Relaxed structures from a DFT study of BP (F-43m); in tension along [100]

They can include metastable forms, forms that only their symmetry keeps from distorting, and reference structures, such as a clean host or a free molecule. Many lattices were held, and may come from another functional.

The crystal (BP), relaxed in r2SCAN with its tensile strain held at 1% and its other strains free:
{"group": "I-4m2", "cell": {"a": 3.201, "c": 4.58}, "sites": [["B", "2a", 0, 0, 0], ["P", "2d", 0, 0.5, 0.75]]}

The crystal (BP), relaxed in r2SCAN with its tensile strain held at 2.5% and its other strains free:
{"group": "I-4m2", "cell": {"a": 3.194, "c": 4.648}, "sites": [["B", "2a", 0, 0, 0], ["P", "2d", 0, 0.5, 0.75]]}

The crystal (BP), relaxed in r2SCAN with its tensile strain held at 5% and its other strains free:
{"group": "I-4m2", "cell": {"a": 3.185, "c": 4.761}, "sites": [["B", "2a", 0, 0, 0], ["P", "2d", 0, 0.5, 0.75]]}

The crystal (BP), relaxed in r2SCAN with its tensile strain held at 7.5% and its other strains free:
{"group": "I-4m2", "cell": {"a": 3.177, "c": 4.875}, "sites": [["B", "2a", 0, 0, 0], ["P", "2d", 0, 0.5, 0.75]]}

The crystal (BP), relaxed in r2SCAN with its tensile strain held at 10% and its other strains free:
{"group": "I-4m2", "cell": {"a": 3.172, "c": 4.988}, "sites": [["B", "2a", 0, 0, 0], ["P", "2d", 0, 0.5, 0.75]]}

The crystal (BP), relaxed in r2SCAN with its tensile strain held at 12.5% and its other strains free:
{"group": "I-4m2", "cell": {"a": 3.169, "c": 5.101}, "sites": [["B", "2a", 0, 0, 0], ["P", "2d", 0, 0.5, 0.75]]}

The crystal (BP), relaxed in r2SCAN with its tensile strain held at 15% and its other strains free:
{"group": "I-4m2", "cell": {"a": 3.166, "c": 5.215}, "sites": [["B", "2a", 0, 0, 0], ["P", "2d", 0, 0.5, 0.75]]}

The crystal (BP), relaxed in r2SCAN with its tensile strain held at 17.5% and its other strains free:
{"group": "I-4m2", "cell": {"a": 3.167, "c": 5.328}, "sites": [["B", "2a", 0, 0, 0], ["P", "2d", 0, 0.5, 0.75]]}

The crystal (BP), relaxed in r2SCAN with its tensile strain held at 20% and its other strains free:
{"group": "I-4m2", "cell": {"a": 3.17, "c": 5.441}, "sites": [["B", "2a", 0, 0, 0], ["P", "2d", 0, 0.5, 0.75]]}

The crystal (BP), relaxed in r2SCAN with its tensile strain held at 22.5% and its other strains free:
{"group": "I-4m2", "cell": {"a": 3.174, "c": 5.555}, "sites": [["B", "2a", 0, 0, 0], ["P", "2d", 0, 0.5, 0.75]]}

The crystal (BP), relaxed in r2SCAN with its tensile strain held at 25% and its other strains free:
{"group": "I-4m2", "cell": {"a": 3.181, "c": 5.668}, "sites": [["B", "2a", 0, 0, 0], ["P", "2d", 0, 0.5, 0.75]]}

The crystal (BP), relaxed in r2SCAN with its tensile strain held at 27.5% and its other strains free:
{"group": "I-4m2", "cell": {"a": 3.188, "c": 5.782}, "sites": [["B", "2a", 0, 0, 0], ["P", "2d", 0, 0.5, 0.75]]}

The crystal (BP), relaxed in r2SCAN with its tensile strain held at 30% and its other strains free:
{"group": "I-4m2", "cell": {"a": 3.194, "c": 5.895}, "sites": [["B", "2a", 0, 0, 0], ["P", "2d", 0, 0.5, 0.75]]}

The crystal (BP), relaxed in r2SCAN with its tensile strain held at 32.5% and its other strains free:
{"group": "I-4m2", "cell": {"a": 3.196, "c": 6.008}, "sites": [["B", "2a", 0, 0, 0], ["P", "2d", 0, 0.5, 0.75]]}

The crystal (BP), relaxed in r2SCAN with its tensile strain held at 37.5% and its other strains free:
{"group": "I-4m2", "cell": {"a": 3.193, "c": 6.235}, "sites": [["B", "2a", 0, 0, 0], ["P", "2d", 0, 0.5, 0.75]]}

The crystal (BP), relaxed in r2SCAN with its tensile strain held at 40% and its other strains free:
{"group": "I-4m2", "cell": {"a": 3.177, "c": 6.348}, "sites": [["B", "2a", 0, 0, 0], ["P", "2d", 0, 0.5, 0.75]]}

The crystal (BP), relaxed in r2SCAN with its tensile strain held at 35% and its other strains free:
{"group": "I-4m2", "cell": {"a": 3.192, "c": 6.122}, "sites": [["B", "2a", 0, 0, 0], ["P", "2d", 0, 0.5, 0.75]]}

The crystal (BP), relaxed in PBEsol with its tensile strain held at 1% and its other strains free:
{"group": "I-4m2", "cell": {"a": 3.191, "c": 4.566}, "sites": [["B", "2a", 0, 0, 0], ["P", "2d", 0, 0.5, 0.75]]}

The crystal (BP), relaxed in PBEsol with its tensile strain held at 2.5% and its other strains free:
{"group": "I-4m2", "cell": {"a": 3.183, "c": 4.634}, "sites": [["B", "2a", 0, 0, 0], ["P", "2d", 0, 0.5, 0.75]]}

The crystal (BP), relaxed in PBEsol with its tensile strain held at 5% and its other strains free:
{"group": "I-4m2", "cell": {"a": 3.171, "c": 4.747}, "sites": [["B", "2a", 0, 0, 0], ["P", "2d", 0, 0.5, 0.75]]}

The crystal (BP), relaxed in PBEsol with its tensile strain held at 7.5% and its other strains free:
{"group": "I-4m2", "cell": {"a": 3.162, "c": 4.86}, "sites": [["B", "2a", 0, 0, 0], ["P", "2d", 0, 0.5, 0.75]]}

The crystal (BP), relaxed in PBEsol with its tensile strain held at 10% and its other strains free:
{"group": "I-4m2", "cell": {"a": 3.155, "c": 4.973}, "sites": [["B", "2a", 0, 0, 0], ["P", "2d", 0, 0.5, 0.75]]}

The crystal (BP), relaxed in PBEsol with its tensile strain held at 12.5% and its other strains free:
{"group": "I-4m2", "cell": {"a": 3.151, "c": 5.086}, "sites": [["B", "2a", 0, 0, 0], ["P", "2d", 0, 0.5, 0.75]]}

The crystal (BP), relaxed in PBEsol with its tensile strain held at 15% and its other strains free:
{"group": "I-4m2", "cell": {"a": 3.148, "c": 5.199}, "sites": [["B", "2a", 0, 0, 0], ["P", "2d", 0, 0.5, 0.75]]}

The crystal (BP), relaxed in PBEsol with its tensile strain held at 17.5% and its other strains free:
{"group": "I-4m2", "cell": {"a": 3.144, "c": 5.312}, "sites": [["B", "2a", 0, 0, 0], ["P", "2d", 0, 0.5, 0.75]]}

The crystal (BP), relaxed in PBEsol with its tensile strain held at 20% and its other strains free:
{"group": "I-4m2", "cell": {"a": 3.145, "c": 5.425}, "sites": [["B", "2a", 0, 0, 0], ["P", "2d", 0, 0.5, 0.75]]}

The crystal (BP), relaxed in PBEsol with its tensile strain held at 22.5% and its other strains free:
{"group": "I-4m2", "cell": {"a": 3.146, "c": 5.538}, "sites": [["B", "2a", 0, 0, 0], ["P", "2d", 0, 0.5, 0.75]]}

The crystal (BP), relaxed in PBEsol with its tensile strain held at 25% and its other strains free:
{"group": "I-4m2", "cell": {"a": 3.149, "c": 5.651}, "sites": [["B", "2a", 0, 0, 0], ["P", "2d", 0, 0.5, 0.75]]}

The crystal (BP), relaxed in PBEsol with its tensile strain held at 27.5% and its other strains free:
{"group": "I-4m2", "cell": {"a": 3.154, "c": 5.764}, "sites": [["B", "2a", 0, 0, 0], ["P", "2d", 0, 0.5, 0.75]]}

The crystal (BP), relaxed in PBEsol with its tensile strain held at 30% and its other strains free:
{"group": "I-4m2", "cell": {"a": 3.155, "c": 5.877}, "sites": [["B", "2a", 0, 0, 0], ["P", "2d", 0, 0.5, 0.75]]}

The crystal (BP), relaxed in PBEsol with its tensile strain held at 32.5% and its other strains free:
{"group": "I-4m2", "cell": {"a": 3.144, "c": 5.99}, "sites": [["B", "2a", 0, 0, 0], ["P", "2d", 0, 0.5, 0.75]]}

The crystal (BP), relaxed in PBEsol with its tensile strain held at 37.5% and its other strains free:
{"group": "I-4m2", "cell": {"a": 3.099, "c": 6.216}, "sites": [["B", "2a", 0, 0, 0], ["P", "2d", 0, 0.5, 0.75]]}

The crystal (BP), relaxed in PBEsol with its tensile strain held at 40% and its other strains free:
{"group": "I-4m2", "cell": {"a": 3.061, "c": 6.329}, "sites": [["B", "2a", 0, 0, 0], ["P", "2d", 0, 0.5, 0.75]]}

The crystal (BP), relaxed in PBEsol with its tensile strain held at 35% and its other strains free:
{"group": "I-4m2", "cell": {"a": 3.126, "c": 6.103}, "sites": [["B", "2a", 0, 0, 0], ["P", "2d", 0, 0.5, 0.75]]}

The crystal (BP), relaxed in RPBE with its tensile strain held at 1% and its other strains free:
{"group": "I-4m2", "cell": {"a": 3.228, "c": 4.618}, "sites": [["B", "2a", 0, 0, 0], ["P", "2d", 0, 0.5, 0.75]]}

The crystal (BP), relaxed in RPBE with its tensile strain held at 2.5% and its other strains free:
{"group": "I-4m2", "cell": {"a": 3.221, "c": 4.687}, "sites": [["B", "2a", 0, 0, 0], ["P", "2d", 0, 0.5, 0.75]]}

The crystal (BP), relaxed in RPBE with its tensile strain held at 5% and its other strains free:
{"group": "I-4m2", "cell": {"a": 3.211, "c": 4.801}, "sites": [["B", "2a", 0, 0, 0], ["P", "2d", 0, 0.5, 0.75]]}

The crystal (BP), relaxed in RPBE with its tensile strain held at 7.5% and its other strains free:
{"group": "I-4m2", "cell": {"a": 3.203, "c": 4.915}, "sites": [["B", "2a", 0, 0, 0], ["P", "2d", 0, 0.5, 0.75]]}

The crystal (BP), relaxed in RPBE with its tensile strain held at 10% and its other strains free:
{"group": "I-4m2", "cell": {"a": 3.198, "c": 5.03}, "sites": [["B", "2a", 0, 0, 0], ["P", "2d", 0, 0.5, 0.75]]}

The crystal (BP), relaxed in RPBE with its tensile strain held at 12.5% and its other strains free:
{"group": "I-4m2", "cell": {"a": 3.195, "c": 5.144}, "sites": [["B", "2a", 0, 0, 0], ["P", "2d", 0, 0.5, 0.75]]}

The crystal (BP), relaxed in RPBE with its tensile strain held at 15% and its other strains free:
{"group": "I-4m2", "cell": {"a": 3.191, "c": 5.258}, "sites": [["B", "2a", 0, 0, 0], ["P", "2d", 0, 0.5, 0.75]]}

The crystal (BP), relaxed in RPBE with its tensile strain held at 17.5% and its other strains free:
{"group": "I-4m2", "cell": {"a": 3.192, "c": 5.373}, "sites": [["B", "2a", 0, 0, 0], ["P", "2d", 0, 0.5, 0.75]]}

The crystal (BP), relaxed in RPBE with its tensile strain held at 20% and its other strains free:
{"group": "I-4m2", "cell": {"a": 3.195, "c": 5.487}, "sites": [["B", "2a", 0, 0, 0], ["P", "2d", 0, 0.5, 0.75]]}

The crystal (BP), relaxed in RPBE with its tensile strain held at 22.5% and its other strains free:
{"group": "I-4m2", "cell": {"a": 3.199, "c": 5.601}, "sites": [["B", "2a", 0, 0, 0], ["P", "2d", 0, 0.5, 0.75]]}

The crystal (BP), relaxed in RPBE with its tensile strain held at 25% and its other strains free:
{"group": "I-4m2", "cell": {"a": 3.207, "c": 5.715}, "sites": [["B", "2a", 0, 0, 0], ["P", "2d", 0, 0.5, 0.75]]}

The crystal (BP), relaxed in RPBE with its tensile strain held at 27.5% and its other strains free:
{"group": "I-4m2", "cell": {"a": 3.214, "c": 5.83}, "sites": [["B", "2a", 0, 0, 0], ["P", "2d", 0, 0.5, 0.75]]}

The crystal (BP), relaxed in RPBE with its tensile strain held at 30% and its other strains free:
{"group": "I-4m2", "cell": {"a": 3.218, "c": 5.944}, "sites": [["B", "2a", 0, 0, 0], ["P", "2d", 0, 0.5, 0.75]]}

The crystal (BP), relaxed in RPBE with its tensile strain held at 32.5% and its other strains free:
{"group": "I-4m2", "cell": {"a": 3.219, "c": 6.058}, "sites": [["B", "2a", 0, 0, 0], ["P", "2d", 0, 0.5, 0.75]]}

The crystal (BP), relaxed in RPBE with its tensile strain held at 37.5% and its other strains free:
{"group": "I-4m2", "cell": {"a": 3.214, "c": 6.287}, "sites": [["B", "2a", 0, 0, 0], ["P", "2d", 0, 0.5, 0.75]]}

The crystal (BP), relaxed in RPBE with its tensile strain held at 40% and its other strains free:
{"group": "I-4m2", "cell": {"a": 3.195, "c": 6.401}, "sites": [["B", "2a", 0, 0, 0], ["P", "2d", 0, 0.5, 0.75]]}

The crystal (BP), relaxed in RPBE with its tensile strain held at 35% and its other strains free:
{"group": "I-4m2", "cell": {"a": 3.214, "c": 6.173}, "sites": [["B", "2a", 0, 0, 0], ["P", "2d", 0, 0.5, 0.75]]}
